crystal & space group & case & functional & remark & result & expt. \\
\hline
BaSnO3 perovskite & - & (001) film at -1% biaxial strain, space group I4/mcm, pseudocubic axes a ≤ b & PBEsol & not checked against measurements; functionals give different space groups & lattice parameter a 4.081 Å; unit-cell edge length b 4.081 Å; c 4.159 Å; V/f.u. 69.27 Å³; average inter-octahedral bond angle at the shared anions 173.4 deg & - \\
B3-type AlN with cation-site occupancies of 25% Zn and 25% Ti & - & stress-free, one quasi-random Al24Zn12Ti12N48 cell & r²SCAN & not checked against measurements & lattice parameter a 4.479 Å & - \\
Lu-doped layered hexagonal GaN (16.7% of cation sites, layers held flat) & - & clamped to the wurtzite phase's (0001) plane at -2% biaxial strain, one quasi-random Ga40Lu8N48 cell & LDA & not checked against measurements & lattice parameter a 3.173 Å; lattice parameter c 5.500 Å & - \\
Pt2Si & I4/mmm & - & PBEsol & - & lattice parameter a 3.930 Å; c 5.941 Å & a = 3.933, c = 5.91 Å (tetragonal) \\
anatase-phase TiO2 with 1 Pb substituted for Ti and 2 H inserted interstitially in a cell of 8 formula units & - & lowest arrangement found, stress-free, space group P2, the ideal anatase cell's axes a ≤ b & r2SCAN+rVV10 & not checked against measurements & lattice parameter a 3.753 Å; unit-cell edge length b 3.753 Å; c 10.703 Å; V/f.u. 37.67 Å³; maximum deviation from 90° of the angles between lattice vectors 1.0 deg & - \\
Pca2₁ Hf0.5Zr0.5O2 with 6.25% Er on cation sites, compensated by vacancies on 1.56% of O sites & - & (001) film at +2% biaxial strain, one quasi-random Hf15Zr15Er2O63 cell & PBEsol & not checked against measurements & lattice parameter a 5.357 Å; cell parameter b 5.150 Å; lattice parameter c 5.021 Å & - \\
Gd-doped wurtzite Al0.67Sc0.33N with Gd on 8.33% of cation sites & - & stress-free, one quasi-random Al28Sc16Gd4N48 cell & HSE06 & not checked against measurements & lattice parameter a 3.329 Å; lattice parameter c 5.046 Å & - \\
polar orthorhombic (Pca21) Hf0.5Zr0.5O2 with Sc on 3.12% of the cation sites and P on 3.12% of the cation sites & - & stress-free, one quasi-random Hf15Zr15ScPO64 cell & r2SCAN+rVV10 & not checked against measurements & lattice parameter a 5.258 Å; cell parameter b 5.038 Å; lattice parameter c 5.069 Å & - \\